Calculated properties

When the etch step (*O)3SiF + PF5(g) → (*O)2SiF2 + *OPF4 (PF5 breaking the Si-O back bond) on amorphous SiO₂ with a surface OH concentration of 4.1 × 10¹⁴ cm⁻² (central Si with r(Si–F) = 1.56 Å and r(Si–O) = 1.61, 1.62, 1.63 Å before reaction, scissile bond 1.61 Å, A_cell = 1.45 nm²) is calculated with r2SCAN+rVV10 (remark: one patch of a glass that a learned potential made; one site of one small amorphous model; the surface is metastable, as it has a lower form), the vacuum-aligned HOMO level of the starting slab is -8.03 eV, the position of the slab's lowest empty level prior to reaction, with the vacuum level set to zero is -1.85 eV and the change in surface-normal dipole per cell at the TS vs. the pre-reaction surface (outward positive) is -0.30 e Å.
We ran r2SCAN+rVV10 on initially bare Si(100), with buckled dimers (p(2×2)), after adsorbing 10.2 H per nm² (1.18 nm² cell) (remark: a rebuilt layer, which a real surface needn't reach; this method missed its lab check on level shifts) and found that its E_VBM − E_vac of the slab is -5.25 eV and its E_LUMO − E_vac of the slab is -3.74 eV.
When an inhibitor layer of pyrrole (bound by pyrrole → C4H4N* + H*, opening a bond of the surface) on amorphous Si₃N₄ with 4.3×10¹⁴ cm⁻² NH₂ and 4.3×10¹⁴ cm⁻² NH (1.16 nm² supercell, coverage of 0.9 molecules/nm²) is calculated with r2SCAN+rVV10 (remark: one patch of a glass that a learned potential made; sensitive to the site; the slab has a lower form; this layer may not form), the highest occupied state of the slab referenced to the vacuum level is -5.07 eV and the E_CBM − E_vac of the slab is -0.99 eV.
We ran r2SCAN+rVV10 on hydroxylated m-HfO₂ (001) surface, bridging OH density 7.6 nm⁻², following replacement of 7.6 OH nm⁻² by F (simulation cell with a 1.05 nm² cross-section parallel to the surface) and found that its E_VBM − E_vac of the slab is -7.96 eV and its E_LUMO − E_vac of the slab is -3.12 eV.
We ran r2SCAN+rVV10 on the etch step (*Ge)2(*SiH)GeH + F(g) → (*Ge)2(*SiH)Ge• + HF(g) (F• taking H) on (2×1)-reconstructed Si₀.₅Ge₀.₅(100) surface with each dimer atom terminated by one hydrogen atom (computational cell spanning 1.22 nm² in the surface plane) (remark: its k-points omit Γ, so the gap may be too wide; one random arrangement of the alloy) and found that its vacuum-aligned HOMO level of the starting slab is -5.06 eV, its position of the slab's lowest empty level prior to reaction, with the vacuum level set to zero is -3.37 eV, its top of the slab's occupied states relative to vacuum at the end of the step, with any evolved gas removed is -4.99 eV and its vacuum-aligned lowest unoccupied level of the product slab, free of gaseous products is -4.10 eV.